Simulation summary

Crystal & Symmetry & Case & Method & Br vacancy migration barrier along the lowest-energy path (HSE06) [eV] \\
\hline
AgBiBr$_4$ & No. 13 & ion: Br, by: vacancy, directions: 1 & a search for hops corrected in HSE06 (with a learned potential, which alone relaxed some or all structures) & 0.363 \\